Computed values

| compound | space group | case | functional | result |
|---|---|---|---|---|
| GaCd₂CuSe₄ | I4̄ | (110) plane strained biaxially by -1.2% | PBEsol | lowest Γ-point phonon frequency excluding acoustic modes (imaginary reported as negative) 44.27 cm-1 |
| Y4Se3STe2 | C2 | - | HSE06 | formation energy -2.04 eV per atom |